Calculated properties

[MS2] Si₃CGe₂ (Imm2, No. 44), at 6 GPa: density of electronic states g(E) within roughly 0.2 eV on either side of the Fermi level = 0.063 states/eV per atom